{"formula": "cubic AuZn(110)/tetragonal InGaP2(112) [zincblende (110)] interface", "xc": "r2SCAN+rVV10 with HSE06 band edges", "remark": "this method failed a lab check: a barrier's change between two metals on one substrate", "electron barrier [eV]": 0.917, "hole barrier [eV]": 0.863}
{"formula": "cubic NbC(100)/tetragonal AlGaAs2(112) [zincblende (110)] interface", "xc": "r2SCAN+rVV10 with HSE06 band edges", "remark": "this method failed a lab check: a barrier's change between two metals on one substrate", "electron barrier [eV]": 1.12, "hole barrier [eV]": 0.629}
{"formula": "fcc Ag(111)/monoclinic LuTaO4(010) interface", "xc": "r2SCAN+rVV10 with HSE06 band edges", "remark": "this method failed a lab check: a barrier's change between two metals on one substrate", "electron barrier [eV]": 1.02, "hole barrier [eV]": 4.69}
{"formula": "P63/mmc Ti(10-10) on R-3c InBO3(10-14)", "xc": "r2SCAN+rVV10 with HSE06 band edges", "remark": "this method failed a lab check: a barrier's change between two metals on one substrate", "electron barrier [eV]": 0.841, "hole barrier [eV]": 3.92}
{"formula": "fcc Ag(111)/hexagonal perovskite Ba5Ta4O15(0001) interface", "xc": "r2SCAN+rVV10 with HSE06 band edges", "remark": "this method failed a lab check: a barrier's change between two metals on one substrate", "electron barrier [eV]": 0.874, "hole barrier [eV]": 3.47}
{"formula": "Pd(100)/single-layer GaSe", "xc": "r2SCAN+rVV10 with HSE06 band edges", "remark": "this method failed a lab check: a barrier's change between two contacts, against spectra", "electron barrier [eV]": 1.20, "hole barrier [eV]": 1.79}
{"formula": "Ru(0001) on YVO4(110) (zircon structure)", "xc": "r2SCAN+rVV10 with HSE06 band edges", "electron barrier [eV]": 0.594}
{"formula": "δ-NbN(100)/orthorhombic PbCl2(001) interface, fit 3", "xc": "r2SCAN+rVV10 with HSE06 band edges", "remark": "this method failed a lab check: a barrier's change between two metals on one substrate", "electron barrier [eV]": 0.586, "hole barrier [eV]": 3.67}
{"formula": "hexagonal NbSe2(0001)/hexagonal CdS(11-20) interface, fit 2", "xc": "r2SCAN+rVV10 with HSE06 band edges", "remark": "this method failed a lab check: a barrier's change between two metals on one substrate", "electron barrier [eV]": 1.25, "hole barrier [eV]": 0.936}
{"formula": "P63/mmc PtSn(10-11) on F-43m ZnTe(100)", "xc": "r2SCAN+rVV10 with HSE06 band edges", "remark": "this method failed a lab check: a barrier's change between two metals on one substrate", "electron barrier [eV]": 1.07, "hole barrier [eV]": 0.962}
{"formula": "Mg(0001) on LaOCl(001) (matlockite structure)", "xc": "r2SCAN+rVV10 with HSE06 band edges", "electron barrier [eV]": 1.23}
{"formula": "IrO2(110)/single-layer SnS2", "xc": "r2SCAN+rVV10 with HSE06 band edges", "remark": "this method failed a lab check: a barrier's change between two contacts, against spectra", "electron barrier [eV]": 0.927, "hole barrier [eV]": 1.54}
{"formula": "fcc Al(111)/hexagonal CdSe(11-20) interface", "xc": "r2SCAN+rVV10 with HSE06 band edges", "remark": "this method failed a lab check: a barrier's change between two metals on one substrate", "electron barrier [eV]": -0.103, "hole barrier [eV]": 1.56, "measured": "Al on CdSe: Schottky barrier for electrons = 0.36 eV (n-type)"}
{"formula": "Cu(111) on GeO2(0001) (quartz structure)", "xc": "r2SCAN+rVV10 with HSE06 band edges", "electron barrier [eV]": 0.470}
{"formula": "orthorhombic NbB(111)/wurtzite-derived Zn2PN3(100) interface", "xc": "r2SCAN+rVV10 with HSE06 band edges", "remark": "this method failed a lab check: a barrier's change between two metals on one substrate", "electron barrier [eV]": 2.07, "hole barrier [eV]": 2.14}
{"formula": "a-Ti0.7Mg0.3O1.7 on top of 4H-SiC", "xc": "r2SCAN with hybrid band edges", "remark": "a learned potential made the glass; this method failed a lab check: barrier for electrons", "electron barrier [eV]": -0.212}